Calculated properties

According to PET-MAD-S 1.6 (machine-learned potential), rhombohedral ordered Sn0.5Ge0.2Si0.3 in R3m has a bulk modulus K of 52 GPa.
According to HSE06 hybrid DFT, trigonal Mg2CaSb2O8 in P-3 has a bulk modulus K of 73 GPa.
According to r2SCAN meta-GGA, A15 IrNb3 has a bulk modulus K of 235 GPa.
At the PET-OMat-S (machine-learned potential) level, tetragonal Cu2NiPt in I4/mmm shows a bulk modulus K of 179 GPa.
At the DFT (PBEsol) level, TaTiWMo in P4mm shows a bulk modulus K of 220 GPa.
At the MACE-MPA-0 (machine-learned potential) level, monoclinic Al2NiCo in Cm shows a bulk modulus K of 157 GPa.
At the PET-OMat-S (machine-learned potential) level, KNaZn2As2 in P-3m1 shows a bulk modulus K of 32 GPa.
According to DFT (PBEsol), LuYTl2Te3S in Pm has a bulk modulus K of 34 GPa.
According to HSE06 hybrid DFT, tetragonal PdSr2 in I4/mmm has a bulk modulus K of 23 GPa.
At the DFT (PBEsol) level, cubic OsNbSb in F-43m shows a bulk modulus K of 198 GPa.
At the SevenNet-0 (machine-learned potential) level, tetragonal AlAg2YGd2 in I4mm shows a bulk modulus K of 61 GPa.
According to HISS, tetragonal AlEuSr2 in P4mm has a bulk modulus K of 17 GPa.
At the r2SCAN meta-GGA level, monoclinic PbSnGeTe3 in Cc shows a bulk modulus K of 29 GPa.
At the DFT (PBEsol) level, tetragonal CuPt2Co in P4/mmm shows a bulk modulus K of 239 GPa.
At the DFT (PBEsol) level, monoclinic SnThLi2Se4 in P2/m shows a bulk modulus K of 40 GPa.
According to DFT (PBEsol), tetragonal Rh4ZrHfMg2 in P4/mmm has a bulk modulus K of 169 GPa.
According to PET-OMAD-S (machine-learned potential), rhombohedral scandium(III) telluride in R-3c has a bulk modulus K of 46 GPa.
According to PET-OMAD-S (machine-learned potential), cubic Ga3Y in Pm-3m has a bulk modulus K of 76 GPa.
According to DFT (PBEsol), triclinic Cr3VSe3S3 in P1 (remark: not the ground state) has a bulk modulus K of 68 GPa.
At the DFT (PBEsol) level, cubic AlScYAg in F-43m shows a bulk modulus K of 78 GPa.
At the PET-OMat-S (machine-learned potential) level, rhombohedral ZnCd6Te7 in R3m shows a bulk modulus K of 35 GPa.
At the PET-OMAD-S (machine-learned potential) level, trigonal ordered Hg0.5Zn0.5S in P3m1 shows a bulk modulus K of 65 GPa.
According to PET-MAD-S 1.6 (machine-learned potential), rhombohedral Ga4PBi3 in R3m has a bulk modulus K of 47 GPa.
At the DFT (PBEsol) level, Mg2RhAlIn2 in C2/m shows a bulk modulus K of 80 GPa.